AM05 predicts that monoclinic V2Ta3S8 [C2/m] (remark: doubtful: it includes the strain energy of another functional's geometry) has an energy of mixing ΔE_mix (reference states: V5S8 and Ta5S8, both in space group C2/m) of 11.72 meV atom⁻¹.

PET-OMat-S (machine-learned potential) predicts that monoclinic VTa4S8 [Cm] (remark: doubtful: the cell and its end members may not have kept one structure) has an energy of mixing ΔE_mix (reference states: V5S8 and Ta5S8, both in space group C2/m) of -0.389 meV atom⁻¹.